First-principles data

Q: What does HSE06 give for triclinic FeV(PO4)2F2 (space group P-1)?
A: The sizes of the largest moments within atomic spheres (Fe) is 4.09 μB.

Q: What does r2SCAN give for Pt4CuAl3 (space group I4/mmm)?
A: The field gradient Vzz (Cu) is -2.56 ×10²¹ V/m², the field gradient's asymmetry (Cu) is 0.00, the quadrupole coupling size (Cu) is 13.6 MHz and the highest NQR line (Cu) is 6.80 MHz.

Q: What does r2SCAN give for the Mössbauer signal from 119Sn nuclei in rhombohedral intermetallic Cu8In3Sn (space group R3m)?
A: The isomer shift against CaSnO3 or SnO2 (Sn) is 2.00 mm/s and the quadrupole splitting (Sn) is 0.02 mm/s.

Task: estimate the r²SCAN+rVV10 result for Ca3Bi2 (space group P-3m1).
Answer: electron density of states mass 1.1 m_e, effective density of conduction states at 300 K 3e+19 per cm³, distance to the next conduction band 0.60 eV, hole mass 0.32 m_e, hole density of states mass 0.60 m_e and effective density of valence states at 300 K 1.2e+19 per cm³

Task: estimate the r2SCAN result for tetragonal Fe4Ir2InSi (iron iridium indium silicide) (space group P-4m2).
Answer: wavelength (dip in reflectance) 460 nm and reflectance (dip in reflectance) 47 %

Q: What does r²SCAN+U+rVV10 give for triclinic C12H18Dy2N2NiO20 (space group P-1)?
A: The mean Bader charge (N) is -1.11 e, the mean Bader charge (H) is 0.37 e, the mean Bader charge (Dy) is 2.31 e, the mean Bader charge (Ni) is 1.31 e, the mean Bader charge (C) is 1.25 e and the mean Bader charge (O) is -1.27 e.

Task: estimate the r2SCAN result for cubic intermetallic Ru2ZnSn (space group Fm-3m).
Answer: shear modulus 88.3 GPa, Young's modulus 231 GPa, Poisson ratio 0.31, density 10.8 g/cm³, hydrostatic bulk modulus 203 GPa and universal anisotropy index 0.44

Task: estimate the r2SCAN result for rhombohedral Pt3InB (platinum indium boride) (space group R-3m).
Answer: wavelength (dip in reflectance) 590 nm and reflectance (dip in reflectance) 52 %

Task: estimate the r2SCAN result for orthorhombic intermetallic Mg5In6Bi (space group Immm).
Answer: volume 23.9 Å³ per atom

Q: What does r2SCAN give for Zr5Sn3Sb (space group P63/mcm)?
A: The permittivity at 633 nm (ε1) is 0.78 and the permittivity at 633 nm (ε2) is 19.

Measurements on NaCa2Si3O8(OH) (P-1) find a density of 2.86 g/cm³ (pectolite).
Q: What does r2SCAN give for pectolite (NaCa2Si3O8(OH))?
A: The energy above hull is 0.0 meV/atom, the cohesive energy is 5.88 eV/atom and the density is 2.88 g/cm³.

Task: estimate the r²SCAN+U result for orthorhombic NiSeO3 (space group Pnma).
Answer: distance to the next valence band of its spin 0.00 eV